First-principles data

Compound  Space group  System  Method  Remark  Result
tetragonal UPAs (100) surface  P4/nmm, No. 129  9.5-Å-thick slab  MVS  doubtful  E_vac − E_F 4.19 eV
monoclinic YSeO3F  P21/m, No. 11  -  HSE06+BSE  -  binding energy E_bind of the lowest momentum-direct exciton 1.592 eV; E_opt (first bright exciton) 4.091 eV; refractive index at 589 nm including excitonic effects 1.837
GaAl3B2As6  P3m1  Se substituting for As (site 3 of 6), 1 in 24  AM05  doubtful: it includes the strain energy of another functional's geometry  energy of substitution -0.01 eV
monoclinic ZnBi2O4  C2/m, No. 12  Ge incorporated on the Bi sublattice, 1 in every 8 substituted  LDA  doubtful: it includes the strain energy of another functional's geometry  energy of substitution 0.02 eV
orthorhombic In2Al3PSb4  Imm2, No. 44  Sn incorporated on the Sb sublattice (site 2 of 4), 1 in every 20 substituted  optB88-vdW  doubtful  cell spin magnetic moment 0.026 μ_B; largest atomic spin magnetic moment 0.004 μ_B
rhombohedral ScIr2Ga4  R-3m, No. 166  Sn incorporated on the Ga sublattice (10-fold site), 1 in every 16 substituted  r2SCAN+rVV10  -  energy of substitution 0.62 eV
chalcopyrite copper gallium sulfide  I-42d, No. 122  Zr incorporated on the Cu sublattice, 1 in every 8 substituted  PBEsol+SOC  doubtful: the moment doesn't fit the electron count, so bands are partly filled on this k-mesh  cell spin magnetic moment 1.663 μ_B; largest atomic spin magnetic moment 0.704 μ_B; largest single-atom μ_orb (magnitude) 0.041 μ_B
TiTaMo3  Fmm2  -  PBEsol  -  Θ_D (elastic) 364.7 K
tetragonal CaCu4Zn2 (101) surface  I4/mmm, No. 139  3.9-Å-thick slab  r2SCAN+D4  -  E_vac − E_F 4.35 eV
monoclinic CaBiS2Cl  C2/m, No. 12  Sb incorporated on the Bi sublattice, 1 in every 6 substituted  TM  doubtful: it includes the strain energy of another functional's geometry  energy of substitution 0.33 eV
LiC2HO2  P-1  (010) surface, 9.4 Å film  LDA  doubtful: the result may owe much to the strain of another method's geometry  computed lowest direct bandgap 3.107 eV
tetragonal MgYPd5As2  P4/mmm, No. 123  -  PBEsol  -  atomic volume 16.6 Å³/atom
SnTe3  P4/mmm  (110) surface, 18.9 Å film  r2SCAN  -  density of states within about 0.2 eV of the Fermi energy 0.392 states/eV per atom
monoclinic AuAg3  C2/m, No. 12  neutral Ag vacancy (next to 8 Ag and 4 Au), 36 atoms/cell  vdW-DF-C09  -  density of states within about 0.4 eV of the Fermi energy 0.267 states/eV per atom
tetragonal Sc2Zn2Sn  P4/mbm, No. 127  -  HSE06  -  computed energy band gap 0.00 eV
tetragonal PH4I  P4/nmm, No. 129  Ge incorporated on the P sublattice, 1 in every 8 substituted  v2-sregTM  -  computed widest band gap in the vicinity of the Fermi level 3.977 eV; computed energy of the lowest unoccupied state relative to the highest occupied state 0.000 eV
tetragonal Ra2TeF2  I4/mmm, No. 139  As incorporated on the Te sublattice, 1 in every 5 substituted  PBEsol  -  computed widest band gap in the vicinity of the Fermi level 1.958 eV
orthorhombic sodium thioarsenate  Pmn21, No. 31  -  mTASK  -  E_onset (α = 10 μm⁻¹) 4.412 eV; power reflection coefficient at 589 nm 7.610 %; refractive index at a wavelength of 589 nm 1.762; imaginary part of the refractive index at 589 nm 0.000; refractive index at a wavelength of 193 nm 2.501; imaginary part of the refractive index at 193 nm 0.648
tetragonal GaBAs2  I-42d, No. 122  -  r2SCAN  -  a 5.270 Å; unit-cell edge length c 10.21 Å
B2 PdAl  Pm-3m, No. 221  Co incorporated on the Al sublattice, 1 in every 16 substituted  r2SCAN  doubtful  cell spin magnetic moment 2.061 μ_B
triclinic MnSb2S4  P-1, No. 2  Br incorporated on the S sublattice (site 2 of 4), 1 in every 16 substituted  rVV10  not the ground state  energy of substitution 0.35 eV
monoclinic HfZrTaTe6  Cm, No. 8  -  HSE06+D3(BJ)  -  atomic volume 26.4 Å³/atom
monoclinic PtNiSb4  P2/m, No. 10  neutral Ni vacancy, relative to the pure elements, supercell of 24 atoms  HSE06  doubtful: it includes the strain energy of another functional's geometry  ΔE_f 2.36 eV
NaBaIrH6  F-43m  neutral Na-on-Ir antisite, 72-atom cell  r2SCAN  -  mean outward relaxation of the nearest neighbours around the defect 0.413 Å; largest displacement of a host atom 0.413 Å
HfSn2SiO8  Immm  -  PBEsol  -  bulk elastic modulus 210 GPa
tetragonal BaMg4Ge2Si  P4/mmm, No. 123  neutral Ge vacancy, 32 atoms/cell  r2SCAN+SOC  -  density of states within about 0.4 eV of the Fermi energy 0.143 states/eV per atom
stishovite (SiO2)  P42/mnm  -  r2SCAN+rVV10  -  direction-averaged hole mass m_h (harmonic mean) 1.234 m0
tetragonal La2PtN2 (001) surface  I4/mmm, No. 139  12.6-Å-thick slab  optB88-vdW  doubtful  E_vac − E_F 2.63 eV
tetragonal In4Al4PNAs6  I-42m, No. 121  -  r2SCAN  -  atomic volume 23.4 Å³/atom
CuCoNiS4  Imma  neutral Ni-on-S antisite (next to 1 Co, 1 Cu and 2 Ni), 28-atom cell  PBEsol  -  density of states within about 0.4 eV of the Fermi energy 0.444 states/eV per atom
Hf2ZrIn3  -  (010) film, thickness ≈ 13 Å, indexed as {110} in the underlying tetragonal cell, Cd substituted for the outermost In  HSEsol+SOC  -  E_vac − E_F 4.02 eV
orthorhombic Ti3WSi8  C222, No. 21  Ge incorporated on the Si sublattice (next to 9 Si, 4 Ti and 1 W), 1 in every 16 substituted  PBEsol  -  density of states within about 0.4 eV of the Fermi energy 0.343 states/eV per atom